Relaxed structures from a DFT study of these cases:
- a 2-atom Cu cluster on bare monoclinic WO3(001)
- a single Cu adatom on bare monoclinic WO3(001)
- a 3-atom Cu cluster on bare monoclinic WO3(001)
- a 4-atom Cu cluster on bare monoclinic WO3(001)
- a 5-atom Cu cluster on bare monoclinic WO3(001)
- a 6-atom Cu cluster on bare monoclinic WO3(001)

They can include metastable forms and reference structures, such as a clean host or a free molecule. Learned potentials proposed many of the starting structures, and made any amorphous part.

A slab (Cu4O96W32, net moment 0.2 μB), relaxed in r2SCAN+rVV10 with the first 64 atoms held:
132
Lattice="10.4162 0 0 -0.0416 10.4161 0 0 0 34.3" pbc="T T F"
O 4.424 1.112 2
O 9.318 1.441 2.007
O 9.612 6.32 2
O 4.089 6.649 2.007
W 4.149 1.048 3.661
W 9.276 1.123 3.662
O 8.126 4.812 3.746
O 2.88 4.854 3.699
W 4.048 6.331 3.662
W 9.336 6.256 3.661
O 2.897 10.02 3.746
O 8.067 10.062 3.699
O 2.665 2.281 3.782
O 5.56 5.126 3.781
O 7.852 7.489 3.782
O 0.332 10.335 3.781
O 7.857 2.3 4.171
O 0.109 2.528 4.24
O 5.28 2.56 4.194
O 0.368 5.108 4.168
O 2.628 7.508 4.171
O 5.297 7.736 4.24
O 0.051 7.768 4.194
O 5.555 10.316 4.168
W 1.564 3.659 4.407
W 6.673 3.763 4.408
W 6.751 8.867 4.407
W 1.444 8.971 4.408
O 9.296 0.739 5.964
O 3.805 1.02 5.976
O 4.067 5.947 5.964
O 8.992 6.228 5.976
O 1.916 3.687 6.095
O 6.723 4.072 6.104
O 7.103 8.895 6.095
O 1.494 9.28 6.104
W 4.214 0.994 7.665
W 9.344 1.102 7.664
O 0.459 2.131 7.727
O 5.624 2.179 7.666
O 8.207 2.538 7.728
O 0.05 4.708 7.725
W 9.402 6.202 7.665
W 4.115 6.31 7.664
O 5.646 7.339 7.727
O 0.395 7.387 7.666
O 2.978 7.746 7.728
O 5.237 9.916 7.725
O 3.039 2.491 8.233
O 5.211 4.751 8.222
O 2.626 5.152 8.223
O 8.226 7.699 8.233
O -0.018 9.959 8.222
O 7.813 10.36 8.223
W 1.601 3.622 8.293
W 6.707 3.694 8.293
O 7.883 5.107 8.284
W 6.788 8.83 8.293
W 1.478 8.902 8.293
O 2.654 10.315 8.284
O 4.554 1.029 9.857
O 9.432 1.367 9.868
O 9.741 6.237 9.857
O 4.203 6.575 9.868
O 6.751 3.264 9.989
O 1.218 3.587 10.002
O 1.514 8.487 9.997
O 6.42 8.804 10.008
W 4.2 1.018 11.552
W 9.46 0.986 11.555
O 3.04 4.73 11.578
O 5.725 5.06 11.625
W 4.24 6.17 11.55
W 9.385 6.219 11.552
O 7.917 7.343 11.644
O 8.249 9.945 11.636
O 2.725 2.134 11.653
O 8.309 4.687 11.663
O 3.072 9.905 11.658
O 0.473 10.285 11.67
O 7.958 2.089 12.115
O 5.31 2.483 12.108
O 0.469 5.103 12.114
O 2.741 7.316 12.127
O 0.086 7.687 12.112
O 5.65 10.302 12.119
O 0.13 2.446 12.16
W 1.578 3.627 12.169
W 6.84 3.561 12.181
O 5.339 7.636 12.177
W 1.609 8.772 12.159
W 6.771 8.833 12.172
O 4.241 5.678 13.633
O 3.865 0.949 13.748
O 9.032 6.13 13.736
O 9.464 0.659 13.859
O 1.879 3.577 13.914
O 6.873 3.825 13.93
O 7.134 8.826 13.909
O 1.6 9.123 13.905
W 4.243 6.136 15.29
O 3.15 7.64 15.348
W 4.193 0.968 15.428
W 9.376 6.171 15.415
O 0.445 7.306 15.535
O 5.72 7.263 15.486
W 9.502 0.861 15.556
O 5.689 2.083 15.667
O 5.371 9.938 15.673
O 0.134 4.729 15.772
O 0.492 2.088 15.857
O 2.756 5.13 15.92
O 8.324 2.33 15.971
O 3.138 2.413 16.021
O 5.318 4.73 15.964
W 1.667 8.717 16.002
W 6.882 3.504 16.145
W 1.627 3.587 16.104
O 8.019 5.004 16.092
O 8.324 7.567 16.061
W 6.803 8.764 16.054
O 2.84 10.22 16.118
O 0.194 9.903 16.176
O 8.015 10.199 16.154
O 1.933 8.123 17.645
O 6.44 8.547 17.772
O 6.558 3.522 17.862
O 1.612 3.671 17.874
Cu 5.051 5.011 17.972
Cu 3.177 6.779 18.132
Cu 5.39 7.236 18.518
Cu 2.935 4.583 18.792

A slab (Cu4O96W32, net moment 0.6 μB), relaxed in r2SCAN+rVV10 with the first 64 atoms held:
132
Lattice="10.4162 0 0 -0.0416 10.4161 0 0 0 34.3" pbc="T T F"
O 4.424 1.112 2
O 9.318 1.441 2.007
O 9.612 6.32 2
O 4.089 6.649 2.007
W 4.149 1.048 3.661
W 9.276 1.123 3.662
O 8.126 4.812 3.746
O 2.88 4.854 3.699
W 4.048 6.331 3.662
W 9.336 6.256 3.661
O 2.897 10.02 3.746
O 8.067 10.062 3.699
O 2.665 2.281 3.782
O 5.56 5.126 3.781
O 7.852 7.489 3.782
O 0.332 10.335 3.781
O 7.857 2.3 4.171
O 0.109 2.528 4.24
O 5.28 2.56 4.194
O 0.368 5.108 4.168
O 2.628 7.508 4.171
O 5.297 7.736 4.24
O 0.051 7.768 4.194
O 5.555 10.316 4.168
W 1.564 3.659 4.407
W 6.673 3.763 4.408
W 6.751 8.867 4.407
W 1.444 8.971 4.408
O 9.296 0.739 5.964
O 3.805 1.02 5.976
O 4.067 5.947 5.964
O 8.992 6.228 5.976
O 1.916 3.687 6.095
O 6.723 4.072 6.104
O 7.103 8.895 6.095
O 1.494 9.28 6.104
W 4.214 0.994 7.665
W 9.344 1.102 7.664
O 0.459 2.131 7.727
O 5.624 2.179 7.666
O 8.207 2.538 7.728
O 0.05 4.708 7.725
W 9.402 6.202 7.665
W 4.115 6.31 7.664
O 5.646 7.339 7.727
O 0.395 7.387 7.666
O 2.978 7.746 7.728
O 5.237 9.916 7.725
O 3.039 2.491 8.233
O 5.211 4.751 8.222
O 2.626 5.152 8.223
O 8.226 7.699 8.233
O -0.018 9.959 8.222
O 7.813 10.36 8.223
W 1.601 3.622 8.293
W 6.707 3.694 8.293
O 7.883 5.107 8.284
W 6.788 8.83 8.293
W 1.478 8.902 8.293
O 2.654 10.315 8.284
O 4.554 1.029 9.857
O 9.432 1.367 9.868
O 9.741 6.237 9.857
O 4.203 6.575 9.868
O 6.733 3.269 9.991
O 1.238 3.585 10.008
O 1.517 8.489 9.997
O 6.407 8.804 10.003
W 9.374 6.213 11.549
W 4.206 1.01 11.552
W 9.457 0.98 11.555
O 3.056 4.729 11.619
O 8.292 4.682 11.623
W 4.232 6.187 11.555
O 7.913 7.353 11.63
O 8.24 9.941 11.603
O 2.729 2.119 11.686
O 5.71 5.074 11.662
O 3.084 9.905 11.674
O 0.48 10.278 11.664
O 7.956 2.099 12.108
O 5.302 2.485 12.107
O 0.466 5.092 12.115
O 2.731 7.307 12.106
O 0.087 7.687 12.126
O 5.657 10.316 12.103
O 0.138 2.442 12.163
W 1.584 3.623 12.178
W 6.829 3.563 12.177
O 5.327 7.652 12.163
W 1.605 8.771 12.167
W 6.769 8.838 12.166
O 8.972 6.093 13.644
O 9.424 0.592 13.73
O 4.231 5.8 13.746
O 3.952 0.923 13.863
O 1.919 3.574 13.92
O 6.827 3.834 13.927
O 7.072 8.844 13.911
O 1.683 9.099 13.914
W 9.42 6.177 15.301
O 0.501 7.279 15.303
W 9.463 0.885 15.417
W 4.265 6.09 15.433
W 4.171 0.914 15.558
O 8.308 2.386 15.648
O 0.152 4.713 15.575
O 0.464 2.061 15.718
O 5.725 7.265 15.674
O 3.135 7.572 15.729
O 5.65 2.07 15.935
O 8.415 7.667 15.873
O 5.355 9.902 15.875
O 2.81 5.033 16.04
O 8.014 5.106 15.995
W 1.612 8.694 16.029
O 0.129 9.898 15.98
O 3.069 2.344 16.119
W 6.848 3.498 16.127
W 1.622 3.562 16.077
O 5.369 4.717 16.093
W 6.838 8.76 16.092
O 7.985 10.287 16.1
O 2.792 10.158 16.231
O 1.272 8.164 17.683
O 7.148 3.546 17.847
O 1.293 3.641 17.814
O 6.811 8.529 17.849
Cu 8.456 5.209 17.971
Cu 10.27 7.014 18.206
Cu 8.018 7.369 18.644
Cu 0.167 4.783 18.695

A slab (Cu4O96W32, net moment 0.1 μB), relaxed in r2SCAN+rVV10 with the first 64 atoms held:
132
Lattice="10.4162 0 0 -0.0416 10.4161 0 0 0 34.3" pbc="T T F"
O 4.424 1.112 2
O 9.318 1.441 2.007
O 9.612 6.32 2
O 4.089 6.649 2.007
W 4.149 1.048 3.661
W 9.276 1.123 3.662
O 8.126 4.812 3.746
O 2.88 4.854 3.699
W 4.048 6.331 3.662
W 9.336 6.256 3.661
O 2.897 10.02 3.746
O 8.067 10.062 3.699
O 2.665 2.281 3.782
O 5.56 5.126 3.781
O 7.852 7.489 3.782
O 0.332 10.335 3.781
O 7.857 2.3 4.171
O 0.109 2.528 4.24
O 5.28 2.56 4.194
O 0.368 5.108 4.168
O 2.628 7.508 4.171
O 5.297 7.736 4.24
O 0.051 7.768 4.194
O 5.555 10.316 4.168
W 1.564 3.659 4.407
W 6.673 3.763 4.408
W 6.751 8.867 4.407
W 1.444 8.971 4.408
O 9.296 0.739 5.964
O 3.805 1.02 5.976
O 4.067 5.947 5.964
O 8.992 6.228 5.976
O 1.916 3.687 6.095
O 6.723 4.072 6.104
O 7.103 8.895 6.095
O 1.494 9.28 6.104
W 4.214 0.994 7.665
W 9.344 1.102 7.664
O 0.459 2.131 7.727
O 5.624 2.179 7.666
O 8.207 2.538 7.728
O 0.05 4.708 7.725
W 9.402 6.202 7.665
W 4.115 6.31 7.664
O 5.646 7.339 7.727
O 0.395 7.387 7.666
O 2.978 7.746 7.728
O 5.237 9.916 7.725
O 3.039 2.491 8.233
O 5.211 4.751 8.222
O 2.626 5.152 8.223
O 8.226 7.699 8.233
O -0.018 9.959 8.222
O 7.813 10.36 8.223
W 1.601 3.622 8.293
W 6.707 3.694 8.293
O 7.883 5.107 8.284
W 6.788 8.83 8.293
W 1.478 8.902 8.293
O 2.654 10.315 8.284
O 4.554 1.029 9.857
O 9.432 1.367 9.868
O 9.741 6.237 9.857
O 4.203 6.575 9.868
O 6.743 3.267 9.994
O 1.222 3.598 10.008
O 1.52 8.466 9.988
O 6.387 8.79 9.994
W 9.458 0.949 11.547
W 9.374 6.223 11.55
O 8.208 9.943 11.528
W 4.19 1.005 11.55
O 2.729 2.143 11.622
O 3.048 4.747 11.627
O 8.293 4.695 11.642
O 5.697 5.064 11.649
W 4.236 6.19 11.554
O 7.913 7.349 11.633
O 3.065 9.894 11.646
O 0.484 10.254 11.622
O 7.973 2.105 12.135
O 5.314 2.471 12.119
O 0.445 5.08 12.132
O 2.739 7.302 12.124
O 0.085 7.676 12.114
O 5.638 10.304 12.12
O 0.156 2.408 12.193
W 1.576 3.62 12.159
W 6.833 3.556 12.153
O 5.33 7.638 12.184
W 1.607 8.761 12.177
W 6.767 8.839 12.178
O 9.412 0.38 13.626
O 3.794 0.914 13.718
O 8.984 6.178 13.749
O 1.973 3.61 13.894
O 6.829 3.935 13.892
O 4.258 5.811 13.857
O 7.126 8.84 13.898
O 1.639 9.035 13.929
W 9.493 0.917 15.259
O 8.364 2.399 15.269
W 4.177 0.959 15.39
O 0.523 2.045 15.377
O 5.633 2.13 15.445
W 9.351 6.178 15.421
W 4.31 6.043 15.549
O 0.194 4.744 15.58
O 0.437 7.293 15.625
O 5.349 9.973 15.731
O 5.676 7.308 15.808
O 3.094 7.494 15.936
W 6.907 3.471 15.978
W 1.612 3.568 15.995
O 0.091 9.935 15.978
O 3.1 2.327 16.065
O 8.099 4.964 16.142
O 8.309 7.613 16.073
W 1.674 8.673 16.106
O 2.808 10.17 16.075
O 7.975 10.409 16.148
O 5.454 4.692 16.204
O 2.846 4.96 16.159
W 6.801 8.803 16.188
O 7.147 2.746 17.564
O 1.129 3.324 17.682
O 1.349 8.667 17.828
Cu 8.253 1.135 17.857
O 6.643 8.854 17.881
Cu 10.31 10.121 17.942
Cu -0.006 2.061 18.393
Cu 9.377 0.566 19.839

A slab (Cu4O96W32), relaxed in PBEsol with the first 64 atoms held:
132
Lattice="10.4162 0 0 -0.0416 10.4161 0 0 0 34.3" pbc="T T F"
O 4.424 1.112 2
O 9.318 1.441 2.007
O 9.612 6.32 2
O 4.089 6.649 2.007
W 4.149 1.048 3.661
W 9.276 1.123 3.662
O 8.126 4.812 3.746
O 2.88 4.854 3.699
W 4.048 6.331 3.662
W 9.336 6.256 3.661
O 2.897 10.02 3.746
O 8.067 10.062 3.699
O 2.665 2.281 3.782
O 5.56 5.126 3.781
O 7.852 7.489 3.782
O 0.332 10.335 3.781
O 7.857 2.3 4.171
O 0.109 2.528 4.24
O 5.28 2.56 4.194
O 0.368 5.108 4.168
O 2.628 7.508 4.171
O 5.297 7.736 4.24
O 0.051 7.768 4.194
O 5.555 10.316 4.168
W 1.564 3.659 4.407
W 6.673 3.763 4.408
W 6.751 8.867 4.407
W 1.444 8.971 4.408
O 9.296 0.739 5.964
O 3.805 1.02 5.976
O 4.067 5.947 5.964
O 8.992 6.228 5.976
O 1.916 3.687 6.095
O 6.723 4.072 6.104
O 7.103 8.895 6.095
O 1.494 9.28 6.104
W 4.214 0.994 7.665
W 9.344 1.102 7.664
O 0.459 2.131 7.727
O 5.624 2.179 7.666
O 8.207 2.538 7.728
O 0.05 4.708 7.725
W 9.402 6.202 7.665
W 4.115 6.31 7.664
O 5.646 7.339 7.727
O 0.395 7.387 7.666
O 2.978 7.746 7.728
O 5.237 9.916 7.725
O 3.039 2.491 8.233
O 5.211 4.751 8.222
O 2.626 5.152 8.223
O 8.226 7.699 8.233
O -0.018 9.959 8.222
O 7.813 10.36 8.223
W 1.601 3.622 8.293
W 6.707 3.694 8.293
O 7.883 5.107 8.284
W 6.788 8.83 8.293
W 1.478 8.902 8.293
O 2.654 10.315 8.284
O 4.554 1.029 9.857
O 9.432 1.367 9.868
O 9.741 6.237 9.857
O 4.203 6.575 9.868
O 6.75 3.298 10.004
O 1.254 3.58 10.017
O 1.51 8.523 10.014
O 6.456 8.801 10.022
W 4.244 1.006 11.567
W 9.434 1.03 11.57
O 3.048 4.744 11.62
W 4.213 6.215 11.569
W 9.428 6.206 11.567
O 2.749 2.143 11.714
O 8.304 4.709 11.696
O 5.711 5.075 11.676
O 7.941 7.353 11.703
O 3.066 9.931 11.693
O 8.257 9.963 11.682
O 0.458 10.301 11.725
O 7.958 2.117 12.095
O 0.139 2.458 12.149
O 5.325 2.486 12.098
O 0.479 5.097 12.088
O 2.744 7.348 12.11
O 0.1 7.69 12.107
O 5.662 10.299 12.092
W 1.612 3.609 12.185
W 6.821 3.608 12.196
O 5.346 7.652 12.166
W 1.589 8.819 12.169
W 6.806 8.816 12.185
O 4.236 5.75 13.655
O 3.949 0.952 13.769
O 9.109 6.124 13.758
O 9.452 0.742 13.9
O 1.839 3.595 13.949
O 7.098 8.844 13.944
O 1.596 9.11 13.937
O 6.862 3.803 13.96
W 4.232 6.173 15.328
O 3.139 7.668 15.386
W 4.212 0.978 15.464
W 9.395 6.181 15.452
O 5.711 7.291 15.536
W 9.489 0.903 15.606
O 0.446 7.331 15.601
O 5.68 2.11 15.77
O 5.381 9.963 15.751
O 0.475 2.122 15.94
O 0.139 4.755 15.862
O 2.756 5.143 15.931
O 3.123 2.423 16.016
O 8.308 2.352 16.044
O 5.319 4.754 15.975
W 1.66 8.754 16.033
W 1.642 3.603 16.146
O 8.017 5.026 16.092
O 8.325 7.58 16.067
W 6.812 8.773 16.091
O 2.838 10.246 16.132
W 6.868 3.539 16.198
O 0.194 9.939 16.204
O 8.024 10.212 16.185
O 1.955 8.166 17.685
O 6.476 8.54 17.822
O 6.562 3.609 17.927
O 1.676 3.691 17.925
Cu 5.067 5.07 17.97
Cu 3.198 6.843 18.165
Cu 5.415 7.274 18.592
Cu 2.962 4.643 18.822

A slab (Cu4O96W32), relaxed in rev-vdW-DF2 with the first 64 atoms held:
132
Lattice="10.4162 0 0 -0.0416 10.4161 0 0 0 34.3" pbc="T T F"
O 4.424 1.112 2
O 9.318 1.441 2.007
O 9.612 6.32 2
O 4.089 6.649 2.007
W 4.149 1.048 3.661
W 9.276 1.123 3.662
O 8.126 4.812 3.746
O 2.88 4.854 3.699
W 4.048 6.331 3.662
W 9.336 6.256 3.661
O 2.897 10.02 3.746
O 8.067 10.062 3.699
O 2.665 2.281 3.782
O 5.56 5.126 3.781
O 7.852 7.489 3.782
O 0.332 10.335 3.781
O 7.857 2.3 4.171
O 0.109 2.528 4.24
O 5.28 2.56 4.194
O 0.368 5.108 4.168
O 2.628 7.508 4.171
O 5.297 7.736 4.24
O 0.051 7.768 4.194
O 5.555 10.316 4.168
W 1.564 3.659 4.407
W 6.673 3.763 4.408
W 6.751 8.867 4.407
W 1.444 8.971 4.408
O 9.296 0.739 5.964
O 3.805 1.02 5.976
O 4.067 5.947 5.964
O 8.992 6.228 5.976
O 1.916 3.687 6.095
O 6.723 4.072 6.104
O 7.103 8.895 6.095
O 1.494 9.28 6.104
W 4.214 0.994 7.665
W 9.344 1.102 7.664
O 0.459 2.131 7.727
O 5.624 2.179 7.666
O 8.207 2.538 7.728
O 0.05 4.708 7.725
W 9.402 6.202 7.665
W 4.115 6.31 7.664
O 5.646 7.339 7.727
O 0.395 7.387 7.666
O 2.978 7.746 7.728
O 5.237 9.916 7.725
O 3.039 2.491 8.233
O 5.211 4.751 8.222
O 2.626 5.152 8.223
O 8.226 7.699 8.233
O -0.018 9.959 8.222
O 7.813 10.36 8.223
W 1.601 3.622 8.293
W 6.707 3.694 8.293
O 7.883 5.107 8.284
W 6.788 8.83 8.293
W 1.478 8.902 8.293
O 2.654 10.315 8.284
O 4.554 1.029 9.857
O 9.432 1.367 9.868
O 9.741 6.237 9.857
O 4.203 6.575 9.868
O 6.749 3.269 10.005
O 1.222 3.583 10.018
O 1.511 8.492 10.014
O 6.425 8.8 10.024
W 4.224 1.002 11.57
W 9.449 0.995 11.57
O 3.076 4.695 11.597
W 4.229 6.18 11.567
W 9.407 6.202 11.57
O 2.705 2.096 11.69
O 8.344 4.651 11.689
O 5.756 5.092 11.659
O 7.897 7.305 11.679
O 3.108 9.872 11.686
O 8.287 9.909 11.657
O 0.504 10.316 11.706
O 7.932 2.059 12.131
O 5.284 2.508 12.128
O 0.508 5.127 12.129
O 2.716 7.286 12.146
O 0.062 7.709 12.135
O 5.691 10.327 12.132
O 0.103 2.47 12.189
W 1.596 3.607 12.198
W 6.834 3.574 12.211
O 5.312 7.66 12.208
W 1.603 8.785 12.185
W 6.79 8.813 12.201
O 4.255 5.664 13.672
O 3.888 0.933 13.787
O 9.043 6.104 13.774
O 9.466 0.654 13.9
O 1.884 3.572 13.958
O 6.878 3.813 13.974
O 7.139 8.813 13.954
O 1.609 9.116 13.95
W 4.252 6.12 15.341
O 3.187 7.651 15.397
W 4.213 0.949 15.479
W 9.393 6.154 15.464
W 9.506 0.854 15.608
O 5.759 7.219 15.56
O 0.485 7.268 15.563
O 5.723 2.049 15.741
O 5.361 9.894 15.734
O 0.119 4.69 15.842
O 0.525 2.056 15.914
O 8.357 2.348 16.026
O 2.74 5.147 15.989
O 3.171 2.421 16.075
O 5.297 4.692 16.052
O 8.37 7.58 16.121
W 1.68 8.707 16.056
W 6.818 8.741 16.123
W 6.886 3.499 16.229
W 1.648 3.571 16.171
O 8 5.023 16.155
O 0.182 9.869 16.235
O 2.832 10.229 16.187
O 8.002 10.213 16.213
O 1.947 8.098 17.709
O 6.467 8.534 17.86
O 6.587 3.499 17.963
O 1.619 3.646 17.955
Cu 5.06 5.001 18.092
Cu 3.195 6.767 18.253
Cu 5.433 7.241 18.679
Cu 2.922 4.545 18.933

A slab (Cu4O96W32), relaxed in PBEsol with the first 64 atoms held:
132
Lattice="10.4162 0 0 -0.0416 10.4161 0 0 0 34.3" pbc="T T F"
O 4.424 1.112 2
O 9.318 1.441 2.007
O 9.612 6.32 2
O 4.089 6.649 2.007
W 4.149 1.048 3.661
W 9.276 1.123 3.662
O 8.126 4.812 3.746
O 2.88 4.854 3.699
W 4.048 6.331 3.662
W 9.336 6.256 3.661
O 2.897 10.02 3.746
O 8.067 10.062 3.699
O 2.665 2.281 3.782
O 5.56 5.126 3.781
O 7.852 7.489 3.782
O 0.332 10.335 3.781
O 7.857 2.3 4.171
O 0.109 2.528 4.24
O 5.28 2.56 4.194
O 0.368 5.108 4.168
O 2.628 7.508 4.171
O 5.297 7.736 4.24
O 0.051 7.768 4.194
O 5.555 10.316 4.168
W 1.564 3.659 4.407
W 6.673 3.763 4.408
W 6.751 8.867 4.407
W 1.444 8.971 4.408
O 9.296 0.739 5.964
O 3.805 1.02 5.976
O 4.067 5.947 5.964
O 8.992 6.228 5.976
O 1.916 3.687 6.095
O 6.723 4.072 6.104
O 7.103 8.895 6.095
O 1.494 9.28 6.104
W 4.214 0.994 7.665
W 9.344 1.102 7.664
O 0.459 2.131 7.727
O 5.624 2.179 7.666
O 8.207 2.538 7.728
O 0.05 4.708 7.725
W 9.402 6.202 7.665
W 4.115 6.31 7.664
O 5.646 7.339 7.727
O 0.395 7.387 7.666
O 2.978 7.746 7.728
O 5.237 9.916 7.725
O 3.039 2.491 8.233
O 5.211 4.751 8.222
O 2.626 5.152 8.223
O 8.226 7.699 8.233
O -0.018 9.959 8.222
O 7.813 10.36 8.223
W 1.601 3.622 8.293
W 6.707 3.694 8.293
O 7.883 5.107 8.284
W 6.788 8.83 8.293
W 1.478 8.902 8.293
O 2.654 10.315 8.284
O 4.554 1.029 9.857
O 9.432 1.367 9.868
O 9.741 6.237 9.857
O 4.203 6.575 9.868
O 6.741 3.299 10.01
O 1.253 3.595 10.022
O 1.518 8.497 10.003
O 6.416 8.786 10.006
W 4.219 0.999 11.563
W 9.44 0.984 11.564
W 4.219 6.226 11.569
W 9.403 6.22 11.562
O 8.21 9.96 11.562
O 2.752 2.158 11.671
O 8.283 4.721 11.672
O 3.05 4.766 11.668
O 5.683 5.074 11.693
O 7.937 7.365 11.681
O 3.055 9.919 11.677
O 0.471 10.265 11.673
O 7.982 2.135 12.124
O 5.33 2.469 12.118
O 0.448 5.078 12.114
O 2.748 7.332 12.113
O 0.102 7.675 12.109
O 5.644 10.3 12.099
O 0.166 2.416 12.187
W 1.598 3.614 12.166
W 6.819 3.593 12.162
O 5.342 7.644 12.179
W 1.594 8.796 12.195
W 6.79 8.832 12.193
O 9.398 0.427 13.651
O 3.857 0.907 13.737
O 9.045 6.193 13.767
O 1.939 3.627 13.925
O 6.822 3.925 13.921
O 4.252 5.885 13.889
O 7.096 8.863 13.929
O 1.633 9.013 13.961
W 9.482 0.947 15.296
O 8.342 2.412 15.293
W 4.189 0.973 15.424
O 0.5 2.086 15.41
O 5.622 2.161 15.502
W 9.361 6.197 15.455
O 0.203 4.781 15.64
W 4.304 6.081 15.592
O 0.425 7.326 15.716
O 5.362 10.008 15.822
O 5.658 7.349 15.871
W 6.904 3.504 16.001
W 1.616 3.584 16.015
O 3.077 7.506 16.012
O 0.103 9.967 15.997
O 3.088 2.332 16.071
O 8.29 7.626 16.082
O 2.816 10.181 16.084
O 8.026 0.008 16.212
O 5.46 4.732 16.232
O 2.86 4.969 16.179
O 8.1 4.985 16.156
W 1.665 8.701 16.16
W 6.811 8.825 16.248
O 7.175 2.773 17.59
O 1.149 3.33 17.716
Cu 8.287 1.197 17.884
O 1.356 8.734 17.895
O 6.673 8.842 17.949
Cu 10.343 10.178 17.952
Cu 0.026 2.105 18.459
Cu 9.404 0.586 19.864

A slab (Cu4O96W32), relaxed in rev-vdW-DF2 with the first 64 atoms held:
132
Lattice="10.4162 0 0 -0.0416 10.4161 0 0 0 34.3" pbc="T T F"
O 4.424 1.112 2
O 9.318 1.441 2.007
O 9.612 6.32 2
O 4.089 6.649 2.007
W 4.149 1.048 3.661
W 9.276 1.123 3.662
O 8.126 4.812 3.746
O 2.88 4.854 3.699
W 4.048 6.331 3.662
W 9.336 6.256 3.661
O 2.897 10.02 3.746
O 8.067 10.062 3.699
O 2.665 2.281 3.782
O 5.56 5.126 3.781
O 7.852 7.489 3.782
O 0.332 10.335 3.781
O 7.857 2.3 4.171
O 0.109 2.528 4.24
O 5.28 2.56 4.194
O 0.368 5.108 4.168
O 2.628 7.508 4.171
O 5.297 7.736 4.24
O 0.051 7.768 4.194
O 5.555 10.316 4.168
W 1.564 3.659 4.407
W 6.673 3.763 4.408
W 6.751 8.867 4.407
W 1.444 8.971 4.408
O 9.296 0.739 5.964
O 3.805 1.02 5.976
O 4.067 5.947 5.964
O 8.992 6.228 5.976
O 1.916 3.687 6.095
O 6.723 4.072 6.104
O 7.103 8.895 6.095
O 1.494 9.28 6.104
W 4.214 0.994 7.665
W 9.344 1.102 7.664
O 0.459 2.131 7.727
O 5.624 2.179 7.666
O 8.207 2.538 7.728
O 0.05 4.708 7.725
W 9.402 6.202 7.665
W 4.115 6.31 7.664
O 5.646 7.339 7.727
O 0.395 7.387 7.666
O 2.978 7.746 7.728
O 5.237 9.916 7.725
O 3.039 2.491 8.233
O 5.211 4.751 8.222
O 2.626 5.152 8.223
O 8.226 7.699 8.233
O -0.018 9.959 8.222
O 7.813 10.36 8.223
W 1.601 3.622 8.293
W 6.707 3.694 8.293
O 7.883 5.107 8.284
W 6.788 8.83 8.293
W 1.478 8.902 8.293
O 2.654 10.315 8.284
O 4.554 1.029 9.857
O 9.432 1.367 9.868
O 9.741 6.237 9.857
O 4.203 6.575 9.868
O 6.741 3.27 10.011
O 1.225 3.594 10.024
O 1.517 8.469 10.004
O 6.388 8.786 10.009
O 8.241 9.908 11.544
W 4.209 0.994 11.567
W 9.45 0.955 11.563
O 3.083 4.711 11.642
W 4.228 6.196 11.569
W 9.393 6.214 11.567
O 2.706 2.104 11.654
O 8.329 4.662 11.671
O 5.727 5.092 11.678
O 7.89 7.31 11.663
O 3.099 9.86 11.673
O 0.513 10.283 11.657
O 5.288 2.494 12.141
O 2.711 7.267 12.146
O 0.059 7.702 12.134
O 5.675 10.327 12.136
O 7.947 2.071 12.156
O 0.128 2.43 12.226
W 1.589 3.604 12.185
W 6.832 3.566 12.18
O 0.48 5.104 12.15
O 5.301 7.66 12.217
W 1.606 8.77 12.209
W 6.779 8.822 12.207
O 9.42 0.358 13.67
O 3.805 0.891 13.756
O 8.996 6.172 13.789
O 1.98 3.601 13.937
O 6.839 3.93 13.936
O 4.263 5.799 13.897
O 7.134 8.831 13.939
O 1.645 9.029 13.974
W 9.502 0.895 15.314
O 8.395 2.401 15.32
W 4.195 0.944 15.438
O 0.557 2.006 15.431
O 5.671 2.096 15.48
W 9.369 6.167 15.472
O 0.185 4.709 15.63
W 4.318 6.031 15.602
O 0.469 7.269 15.688
O 5.343 9.938 15.801
O 5.71 7.276 15.866
W 6.923 3.461 16.037
O 3.128 7.507 15.991
O 3.142 2.337 16.123
W 1.623 3.546 16.051
O 8.338 7.618 16.142
O 0.079 9.906 16.076
O 2.797 10.185 16.145
O 2.835 4.971 16.218
O 8.094 4.969 16.211
W 1.685 8.666 16.188
O 7.97 10.413 16.232
O 5.444 4.657 16.267
W 6.818 8.786 16.272
O 7.163 2.731 17.635
O 1.141 3.3 17.754
O 1.384 8.63 17.927
Cu 8.274 1.13 17.973
O 6.643 8.819 17.977
Cu 10.331 10.09 18.066
Cu 0.037 2.058 18.559
Cu 9.387 0.534 19.995
